When UAsTe(100) surface (space group #129) (t_film = 8.1 Å) is calculated with PBEsol+SOC, the calculated band gap is 0.00 eV. Experimentally, bulk UAsTe (UGeTe type, I4/mmm) has a band gap of 0 eV (metallic, no gap). We ran r²SCAN+rVV10 on Sc6BiSe3 (space group #11) and found that its calculated band gap is 0.00 eV. We ran HISS on a freestanding sheet of W2S3Te (space group #12) (N = 3 layers) and found that its calculated band gap is 1.38 eV. We ran optPBE-vdW on La3RhAl3Sn2(10-10) surface (space group #189) (t_film = 6.4 Å) and found that its calculated band gap is 0.00 eV. We ran HISS on Nb2VAu(110) surface (space group #123) (t_film = 11.4 Å) and found that its calculated band gap is 0.00 eV. When Ca2MgPd2(100) surface (space group #71) (t_film = 10.8 Å) is calculated with DFT-PBEsol, the calculated band gap is 0.00 eV. We ran DFT-r2SCAN on Y2ScRh3 (space group #65) and found that its calculated band gap is 0.00 eV. When V4O2HF7 (space group P1) is calculated with HISS, the calculated band gap is 4.02 eV.